First-principles data

According to r²SCAN, against HSE06's band edges, interstitial N in sphalerite-type CdTe has a donor level below the CBM of 0.95 eV, an EA − EV of 1.44 eV and a depth of the defect's deepest level from the nearer band edge of 0.56 eV. According to r²SCAN+rVV10, against HSE06's band edges, a substitutional Ru impurity at the Cu site in Cu2Ga2Te3S (space group C2, monoclinic) has a donor level below the CBM of 0.83 eV, an EA − EV of 0.65 eV, a depth of the defect's deepest level from the nearer band edge of 0.65 eV, a defect-related photoluminescence (PL) peak energy of 0.61 eV and a classical barrier for nonradiative carrier capture of 0.44 eV. At the r²SCAN, against HSE06's band edges level, interstitial Ag in Zr5Ti7O24 (space group Pc, monoclinic) shows a donor level below the CBM of 0.64 eV, an EA − EV of 4.20 eV and a depth of the defect's deepest level from the nearer band edge of 2.04 eV. According to a hydrogen-like model (on r²SCAN's band mass), interstitial Li in chalcopyrite CuInSe2 (space group I-42d, tetragonal) (remark: a hydrogen-like estimate) has a donor level below the CBM of 0.00 eV and a depth of the defect's deepest level from the nearer band edge of 0.00 eV. At the r²SCAN+rVV10, against HSE06's band edges level, a substitutional Ag impurity at the Mg site in MgC20N2F28 (space group P-1, triclinic) shows a donor level below the CBM of 4.92 eV, an EA − EV of 1.77 eV, a depth of the defect's deepest level from the nearer band edge of 1.77 eV, a defect-related photoluminescence (PL) peak energy of 3.05 eV and a classical barrier for nonradiative carrier capture of 9.42 eV. At the r²SCAN, against HSE06's band edges level, Cr on Ga's site in In3GaP4 (space group P-43m) shows a donor level below the CBM of 1.17 eV, an EA − EV of 1.00 eV and a depth of the defect's deepest level from the nearer band edge of 0.57 eV. At the r²SCAN, against HSE06's band edges level, a substitutional Fe impurity at the Ge site in α-Ge3N4 shows a donor level below the CBM of 3.04 eV, an EA − EV of 1.49 eV and a depth of the defect's deepest level from the nearer band edge of 1.49 eV. According to r²SCAN, against HSE06's band edges, a substitutional Ni impurity at the Bi site in Bi3NbO7 (space group C2221, orthorhombic) has a donor level below the CBM of 2.08 eV, an EA − EV of 1.26 eV and a depth of the defect's deepest level from the nearer band edge of 1.26 eV. According to r²SCAN, against HSE06's band edges, interstitial N in MgHgSi2P4 (space group I-4, tetragonal) has a donor level below the CBM of 1.60 eV, an EA − EV of 1.16 eV and a depth of the defect's deepest level from the nearer band edge of 1.04 eV. At the r²SCAN, against HSE06's band edges level, Ni on Al's site in InAlP2 (space group P-4m2) shows a donor level below the CBM of 2.21 eV, an EA − EV of 0.76 eV and a depth of the defect's deepest level from the nearer band edge of 0.76 eV. At the a hydrogen-like model (on r²SCAN's band mass) level, interstitial Be in bixbyite In2O3 (space group Ia-3, cubic) (remark: a hydrogen-like estimate) shows a donor level below the CBM of 0.03 eV and a depth of the defect's deepest level from the nearer band edge of 0.10 eV. According to r²SCAN, against HSE06's band edges, a substitutional Li impurity at the Zn site in perovskite ZnGeO3 (space group Pnma, orthorhombic) has a donor level below the CBM of 3.40 eV, a depth of the defect's deepest level from the nearer band edge of 0.67 eV and an EA − EV of 0.67 eV. At the r²SCAN, against HSE06's band edges level, interstitial Na in orthorhombic BiTaO4 shows a donor level below the CBM of 0.84 eV, an EA − EV of 3.63 eV and a depth of the defect's deepest level from the nearer band edge of 0.84 eV. At the r²SCAN, against HSE06's band edges level, interstitial Ag in Bi2MoO6 (space group Aea2, orthorhombic) shows a donor level below the CBM of 0.15 eV and a depth of the defect's deepest level from the nearer band edge of 0.80 eV. According to r²SCAN, against HSE06's band edges, Ir on Cu's site in Cu3In2GaSe6 (space group C2) has a donor level below the CBM of 0.21 eV, a depth of the defect's deepest level from the nearer band edge of 0.21 eV, a defect-related photoluminescence (PL) peak energy of 0.47 eV and a classical barrier for nonradiative carrier capture of 0.21 eV. At the r²SCAN, against HSE06's band edges level, interstitial Fe in post-perovskite MgGeO3 shows a donor level below the CBM of 0.79 eV and a depth of the defect's deepest level from the nearer band edge of 2.09 eV. At the r²SCAN, against HSE06's band edges level, a substitutional Hg impurity at the Si site in 4H-SiC shows a donor level below the CBM of 2.35 eV and an EA − EV of 1.31 eV. According to a hydrogen-like model (on r²SCAN's band mass), interstitial Al in Ag2CuPSe4 (space group I-4, tetragonal) (remark: a hydrogen-like estimate) has a donor level below the CBM of 0.01 eV. At the r²SCAN, against HSE06's band edges level, interstitial P in Sr2Hf3O8 (space group C2/m, monoclinic) shows a donor level below the CBM of 2.30 eV, an EA − EV of 3.65 eV and a depth of the defect's deepest level from the nearer band edge of 2.82 eV. According to r²SCAN, against HSE06's band edges, a substitutional Mn impurity at the Zr site in Pb8Zr5Ti3O24 (space group Pm, monoclinic) has a donor level below the CBM of 3.32 eV, an EA − EV of 1.65 eV and a depth of the defect's deepest level from the nearer band edge of 1.65 eV. According to r²SCAN, against HSE06's band edges, interstitial Ag in spinel Mg2GeO4 has a donor level below the CBM of 1.81 eV, an EA − EV of 3.97 eV and a depth of the defect's deepest level from the nearer band edge of 1.81 eV. At the a hydrogen-like model (on r²SCAN's band mass) level, interstitial Al in Ca4GeN4 (space group P21/c, monoclinic) (remark: a hydrogen-like estimate) shows a donor level below the CBM of 0.02 eV. According to r²SCAN, against HSE06's band edges, a substitutional Pd impurity at the Al site in InAl3As4 (space group P-43m, cubic) has a donor level below the CBM of 1.67 eV, an EA − EV of 0.92 eV and a depth of the defect's deepest level from the nearer band edge of 0.92 eV. According to a hydrogen-like model (on r²SCAN's band mass), interstitial Be in LuBiO4 (space group P4/nbm) (remark: a hydrogen-like estimate) has a donor level below the CBM of 0.00 eV and a depth of the defect's deepest level from the nearer band edge of 0.01 eV. At the a hydrogen-like model (on r²SCAN's band mass) level, interstitial H in In3GaO6 (space group R-3, rhombohedral) (remark: a hydrogen-like estimate) shows a donor level below the CBM of 0.02 eV and a depth of the defect's deepest level from the nearer band edge of 0.02 eV. At the a hydrogen-like model (on r²SCAN+rVV10's band mass) level, interstitial Li in In7GaP8 (space group F-43m, cubic) (remark: a hydrogen-like estimate) shows a donor level below the CBM of 0.01 eV and a depth of the defect's deepest level from the nearer band edge of 0.01 eV. According to a hydrogen-like model (on r²SCAN's band mass), interstitial Cu in WO3 (space group P21/c, monoclinic) (remark: a hydrogen-like estimate) has a donor level below the CBM of 0.02 eV. At the r²SCAN, against HSE06's band edges level, a substitutional vanadium impurity at the Si site in Mg2GeSiN4 (space group Pmn21, orthorhombic) shows a donor level below the CBM of 1.74 eV, a depth of the defect's deepest level from the nearer band edge of 1.74 eV and an EA − EV of 3.65 eV. According to r²SCAN, against HSE06's band edges, a substitutional N impurity at the O site in KBiW2O8 (space group C2/c, monoclinic) has a donor level below the CBM of 2.71 eV, a depth of the defect's deepest level from the nearer band edge of 1.17 eV and a dopant acceptor ionization energy EA − EV of 1.17 eV. At the r²SCAN+rVV10, against HSE06's band edges level, interstitial Na in Ag2HgSiSe3S (space group Cm, monoclinic) shows a donor level below the CBM of 0.09 eV, an EA − EV of 1.12 eV and a depth of the defect's deepest level from the nearer band edge of 0.09 eV. At the r²SCAN, against HSE06's band edges level, interstitial H in AgGeSiP3 (space group Cm, monoclinic) shows a donor level below the CBM of 0.12 eV, a depth of the defect's deepest level from the nearer band edge of 0.12 eV, an EA − EV of 0.19 eV and a formation energy of interstitial H⁺ with the Fermi level at the valence band maximum of 1.34 eV. At the r²SCAN+rVV10, against HSE06's band edges level, a substitutional Co impurity at the Si site in Cd2SnSiAs4 (space group I-4, tetragonal) shows a donor level below the CBM of 0.67 eV, an EA − EV of 0.49 eV and a depth of the defect's deepest level from the nearer band edge of 0.42 eV.